dissociation of an isolated SeOF4 molecule into SeF4 and O⁻ upon capture of a free electron
functional: ωB97M-V//ωB97X-D3(BJ)
remark: not checked against measurements
minimum energy thermochemically required for the reaction at 0 K: 0.27 eV

layer of I adatoms on Si-terminated RhSi (011) (MnP-type, axes b < a < c), surface cell area 1.58 nm²
functional: RPBE//rev-vdW-DF2
remark: not checked against measurements; lies above a mixture of thinner and denser layers in rev-vdW-DF2
E_f per adsorbate at 8.2 nm⁻² (average, referenced to I2(g)): -0.58 eV
E_f per adsorbate at 8.8 nm⁻² (average, referenced to I2(g)): -0.49 eV

gaseous CI, name: iodomethylidyne radical
functional: r²SCAN-D4//ωB97X-D3(BJ)
first adiabatic ionization energy: 8.72 eV

H-terminated Si(100)-(2×1) (one H per dimer atom), In atom (bonded to H and 3 Cl) of intact adsorbed InCl3, coverage = 0.85/nm2
functional: PBEsol ΔSCF on r²SCAN+rVV10 geometries
remark: its lab check passed, but had no case like this; its calibration, in a metal, may not carry over; at best metastable, as a reacted form is lower; less sure, as electrons probably drifted into a level that the hole pulls down
In 3d5/2 binding energy (referenced to the vacuum level of the adsorbate-free surface, calibrated to one measured line): 450.33 eV